Simulation summary

Crystal  Symmetry  Theory  Result
Y$_{4}$Co$_{3}$Zn  Pmm2, #25  r²SCAN  maximum ρλ over the transport axes 227 ×10⁻¹⁶ Ω m²
V3CrFe2  Cmmm  r²SCAN  electric field gradient (EFG) V$_{zz}$ at chromium nuclei 0.92 ×10²¹ V/m²; η$_{Q}$(Cr) 0.27; Cr quadrupolar coupling constant C$_{Q}$ (absolute value) 3.32 MHz; highest nuclear quadrupole resonance frequency of chromium 1.68 MHz